DFT results

| compound | symmetry | case | theory | remark | E_f [eV atom⁻¹] |
|---|---|---|---|---|---|
| Co2NiCu | I4/mmm | - | LDA | doubtful: it includes the strain energy of another functional's geometry | 0.12 |
| monoclinic ordered Cd0.625Hg0.375Te | Pm | ordered, space group Pm, 46% unlike pairs | LDA | - | -0.27 |